First-principles data

Task: estimate the ωB97M-V/SMD//B3LYP-D4 with 12 explicit outer waters result for the aqueous equilibrium [Co(H2O)6]²⁺ + CH4N2O ⇌ [Co(CH4N2O)(H2O)5]²⁺ + H2O (ligand, in any protonation state: urea) (remark: this method missed its lab check; the method's mean absolute error on like measurements is 1.8 log units; a structure keeps a stray imaginary mode).
Answer: log10 of the association constant at 25 °C 1.9 and standard-state reaction Gibbs free energy (25 °C) -10.8 kJ mol⁻¹

Task: estimate the ωB97M-V/SMD//B3LYP-D4 with 12 explicit outer waters plus a DLPNO-CCSD(T) correction found without them result for the formation of [Al(C7H3NO4)(H2O)3]⁺ from [Al(H2O)6]³⁺ and C7H3NO4²⁻ in aqueous solution with release of 3 H2O (ligand, in any protonation state: dipicolinate) (remark: the same calculation in ωB97M-V/SMD missed its lab check; the method's mean absolute error on like measurements is 2.3 log units; a structure keeps a stray imaginary mode).
Answer: log10 of the association constant at 25 °C 12.6